DFT results

Q: What does scalar-relativistic r2SCAN give for an isolated neutral Ga–Rb atom pair (lowest electronic state found, spin-unrestricted)?
A: The net number of unpaired electrons at 1.2 Å is 2, the net number of unpaired electrons at 1.3 Å is 2, the net number of unpaired electrons at 1.4 Å is 2, the net number of unpaired electrons at 1.5 Å is 2, the net number of unpaired electrons at 1.6 Å is 2 and the net number of unpaired electrons at 1.8 Å is 2.

Q: What does DD-PBE0 on HSE06 geometries give for a Fe atom occupying a Ga lattice site in alpha-GaN (charge 0, spin 5/2, about C3v symmetry, nucleus: Ga with 4 N at 1.94 to 1.95 Å, 3.18 Å from the atom with the most spin, mean of 3 alike)?
A: The ⁶⁹Ga quadrupolar coupling constant CQ is 3.44 MHz and the atomic spin population (Voronoi partitioning) is 0.009 electrons.

Task: estimate the transition-state theory on HSE06-D3(BJ)//r2SCAN+rVV10 with a ωB97M-V cluster correction result for the etch step (*Si)2(*SiH)Si(NH2) + H2O(g) → (*Si)2Si(NH2)(OH) + *SiH2 (H2O breaking the Si-Si dimer bond) on Si(100)-(2×1), with one H on each dimer atom (1.18 nm² cell) (remark: r2SCAN+rVV10 missed its lab check on barriers).
Answer: common logarithm of the rate in s⁻¹ per empty site for crossing the barrier from the gas at 1 Torr and 25 °C -16.3, common logarithm of the rate in s⁻¹ per empty site for crossing the barrier from the gas at 1 Torr and 250 °C -8.5, common logarithm of the rate in s⁻¹ per empty site for crossing the barrier from the gas at 1 Torr and 600 °C -4.2, common logarithm of the rate coefficient in s⁻¹ for crossing the barrier from the adsorbed state at 25 °C -10.1 and common logarithm of the rate coefficient in s⁻¹ for crossing the barrier from the adsorbed state at 250 °C -0.6

Task: estimate the rev-vdW-DF2 result for adsorbed SiI on the Si-terminated (011) facet of IrSi (axes chosen so that b < a < c) (remark: this method missed its lab check; an adsorbate has partly split; some starts fell apart, so it may be short-lived).
Answer: formation energy (gas-phase references: SiH4, HI, H2) -1.99 eV